compound; space group; method; unit-cell parameter a [Å]; b [Å]; lattice parameter c [Å]
Ga₅P₄Sb; Cm; r2SCAN meta-GGA; 6.838; 3.948; 16.32